crystal, symmetry, case, method, remark, result
diamond (C), -, "O-O pair (O_C–O_C), charge -2, C2h symmetry, atom: one of the defect's two O, with 2 C as neighbours", r²SCAN, -, "highest single-atom vibrational wavenumber with all other atoms frozen 970 cm^-1; ν̃_E (intermediate-stiffness axis, all other atoms fixed) 785 cm^-1; Einstein-oscillator wavenumber ν̃_E for one atom vibrating along its axis of smallest force constant in an otherwise rigid lattice 448 cm^-1"
wurtzite GaN, P63mc, "F on N's site next to Fe on Ga's site, charge +2, Cs symmetry, atom: the defect's F, with 1 Fe and 3 Ga as neighbours", r²SCAN, -, "highest single-atom vibrational wavenumber with all other atoms frozen 281 cm^-1; ν̃_E (intermediate-stiffness axis, all other atoms fixed) 230 cm^-1; Einstein-oscillator wavenumber ν̃_E for one atom vibrating along its axis of smallest force constant in an otherwise rigid lattice 221 cm^-1; ω_E (stiffest axis, all other atoms clamped, 72-site cell, 1 k-point) 278 cm^-1"
ZB GaAs, -, "Cl incorporated on the As sublattice (Cl_As), charge 0, C2v symmetry, atom: the defect's Cl, with 4 Ga as neighbours", PBEsol at r2SCAN's lattice, -, "ω_E (stiffest axis, all other atoms clamped, 64-site cell, 1 k-point) 202 cm^-1"
diamond-cubic Ge, Fd-3m, "Al on Ge's site next to N on Ge's site, at the measured lattice, charge -2, Cs symmetry, atom: the defect's N, with 1 Al and 2 Ge as neighbours", r²SCAN, the cell may be too small, "highest single-atom vibrational wavenumber with all other atoms frozen 601 cm^-1; ν̃_E (intermediate-stiffness axis, all other atoms fixed) 569 cm^-1; Einstein-oscillator wavenumber ν̃_E for one atom vibrating along its axis of smallest force constant in an otherwise rigid lattice 219 cm^-1"
alpha-quartz SiO2, P3221, "P incorporated on the O sublattice (P_O), charge +1, C1 symmetry, atom: the defect's P, with 2 Si as neighbours", RPBE at r2SCAN's lattice, the ground state's spin is unsure, highest single-atom vibrational wavenumber with all other atoms frozen 424 cm^-1
HfO2, Pca21, "Al on Hf's site next to N on O's site, charge +3, at a 3-fold site of O, C1 symmetry, atom: the defect's Al, with 4 O, 1 N and 2 Hf as neighbours", r²SCAN, -, "highest single-atom vibrational wavenumber with all other atoms frozen 567 cm^-1; ν̃_E (intermediate-stiffness axis, all other atoms fixed) 476 cm^-1; Einstein-oscillator wavenumber ν̃_E for one atom vibrating along its axis of smallest force constant in an otherwise rigid lattice 374 cm^-1"
C-type Sc2O3, -, "vacancy-Al pair (Vac_O–Al_Sc), charge +1, C1 symmetry, atom: the defect's Al, with 5 O as neighbours", RPBE at r2SCAN's lattice, -, highest single-atom vibrational wavenumber with all other atoms frozen 415 cm^-1